1. Rh4SbAs3Se4 in R3, rhombohedral: hybrid DFT (HSE06) calculated electronic band gap 1.34 eV
2. Ga5NP4 in R3m, rhombohedral: DFT (PBEsol) G_VRH 50.66 GPa, Young's modulus (Voigt–Reuss–Hill average) 128.5 GPa, second-order elastic constant C11 160.5 GPa, second-order elastic constant C12 62.40 GPa, second-order elastic constant C13 47.40 GPa, second-order elastic constant C33 195.9 GPa
3. YHfB4 in P6/mmm, hexagonal: HSE12 calculated electronic band gap 0.00 eV
4. Hf2CrN3 in Immm, orthorhombic, -1.5% biaxial strain parallel to (001): DFT (r2SCAN) maximum distance from Cr to its first-shell neighbors 2.206 Å, out-of-plane strain normal to (001) 1.139 %
5. SrPbSe2 in R-3m, rhombohedral: DFT (r2SCAN) (remark: without LO-TO splitting) highest-frequency Γ mode without LO–TO splitting 148 cm⁻¹
6. BaMgAgGe2 in I-4m2, tetragonal: HISS+SOC N(E) within ~0.2 eV of EF 0.220 states/eV per atom
7. InSbSe3 in Cmc21, orthorhombic, uniaxial [100] strain of +3%: MACE-MPA-0+D3(BJ) (machine-learned potential) energy difference ΔE with respect to the unstrained lattice 3.508 meV atom⁻¹, uniaxial stress (tension positive) 1.390 GPa
8. Cd3Hg3Se2Te4 in C222, orthorhombic: PBEsol+D3(BJ) heat of formation -0.18 eV per atom
9. ordered Ba0.75Sr0.25O in Cmmm, orthorhombic: DFT (r2SCAN) V/N 20.3 Å³/atom
10. RbCdYF6 in P312: DFT (r2SCAN) static dielectric constant κ 5.6
11. MgZnP in C2/m, monoclinic: mBEEF calculated smallest direct gap 1.476 eV
12. NaTe in P63/mmc, hexagonal, using the NaSe cell parameters: PBE0 calculated electronic band gap 1.54 eV
13. ordered Sn0.25Si0.25Ge0.5 in P3m1, trigonal, pressure: 1.5 GPa: DFT (r2SCAN) volume strain εV -2.139 %
14. CaNi4S4O4 in C2/m, monoclinic: hybrid DFT (HSE06) heat of formation -0.87 eV per atom
15. LaFeNiSi2 in I-4m2, tetragonal: DFT (r2SCAN) ρ_calc 6.344 g cm⁻³, average nearest-neighbor distance ⟨dNN⟩ 2.464 Å, lattice parameter a 3.967 Å, c-axis length 10.30 Å, mean distance between the nickel site and the 4 closest atoms 2.293 Å
16. Sr2Ca2Mg2AsP3 in Cm, monoclinic, +2.25% [001]/[010] shear strain: MACE-MPA-0 (machine-learned potential) lowest Γ-point phonon frequency excluding acoustic modes (imaginary reported as negative) 70.19 cm⁻¹
17. Cu3Ni3Sn2 in Fmmm, orthorhombic: DFT (r2SCAN) ρ_calc 9.505 g cm⁻³, average nearest-neighbor distance ⟨dNN⟩ 2.617 Å, lattice parameter a 7.309 Å, b lattice parameter 7.493 Å, c-axis length 7.709 Å, avg. distance from Ni to its 12 NNs 2.653 Å
18. GeO2 in Fddd, orthorhombic: DFT (PBEsol) second-order elastic constant C44 89.29 GPa, Γ-point frequency of the computational cell's topmost phonon branch 796.1 cm⁻¹, isotropic Poisson ratio (VRH) 0.288, isotropic aggregate VP 7.401 km s⁻¹, aggregate shear-wave velocity VS 4.040 km s⁻¹, θD from the mean sound velocity 612.0 K [measured: GeO2 (amorphous): Poisson's ratio 0.209 (298 K), Debye temperature 307 K (from elastic constants, sound velocities); GeO2 (rutile, P42/mnm): longitudinal speed of sound 8.56 km/s (298 K), transverse speed of sound 4.902 km/s (293 K, Hill average of single-crystal elastic constants, ultrasonic pulse)]
19. MnCu2SnTe3Se in Cm, monoclinic: DFT (PBEsol) magnetization M 0.56 μB per atom
20. Cu3Au-type VIr3: vdW-DF3-opt2 heat of formation -0.49 eV per atom
21. blue gold (AuIn2), ε = +1.5% along [110], all other strain components zero: SOGGA11 N(E) within ~0.2 eV of EF 0.341 states/eV per atom, average Fermi velocity 11.84 10⁵ m/s, energy difference ΔE with respect to the unstrained lattice 1.159 meV atom⁻¹, uniaxial stress (tension positive) 1.404 GPa
22. HgAl2Se2 in R-3m, rhombohedral: DFT (PBEsol) (remark: doubtful: it relaxed to a cell whose proportions differ from the given one's by over 8%; without LO-TO splitting) highest-frequency Γ mode without LO–TO splitting 455 cm⁻¹
23. ordered AlP0.5As0.5 in R-3m, rhombohedral, +1.6% biaxial strain parallel to (0001): DFT (r2SCAN) lowest Γ-point phonon frequency excluding acoustic modes (imaginary reported as negative) 77.87 cm⁻¹
24. W2NiAl3 in R-3m, rhombohedral, uniaxial [0001] strain of -4.5%: rev-vdW-DF2 (remark: without LO-TO splitting) highest-frequency Γ mode without LO–TO splitting 580 cm⁻¹
25. NbAu in Pmma, orthorhombic: DFT (PBEsol) isotropic Poisson ratio (VRH) 0.354, isotropic aggregate VP 4.521 km s⁻¹, aggregate shear-wave velocity VS 2.151 km s⁻¹, θD from the mean sound velocity 280.8 K
26. Mg3VO4 in P2/c, monoclinic: mTASK (remark: doubtful) hole effective mass mh* harmonically averaged over directions 4.101 m0
27. C3FN in P21/m, monoclinic: rVV10 V/N 14.6 Å³/atom
28. SrSiAs2 in I-42d, tetragonal: hybrid DFT (HSE06) hole effective mass mh* harmonically averaged over directions 0.287 m0
29. Mg2Hg2S3Se in P3m1, trigonal, using the Mg2Cd2S3Se cell parameters: DFT (PBEsol) lowest Γ-point phonon frequency excluding acoustic modes (imaginary reported as negative) 20.27 cm⁻¹
30. CaBi2TiO6 in R3, rhombohedral: DFT (PBEsol) incompressibility 93 GPa
31. Sn3NO4F3 in R3, rhombohedral: DFT (r2SCAN) ρ_calc 4.248 g cm⁻³, average nearest-neighbor distance ⟨dNN⟩ 1.767 Å, lattice parameter a 11.29 Å, c-axis length 5.219 Å, mean distance between the nitrogen site and the 4 closest atoms 1.574 Å
32. BaCaAuGa in R3m, rhombohedral, using the BaCaIrGa cell parameters: DFT (PBEsol) electron-phonon resistivity at 300 K 91.8 μΩ·cm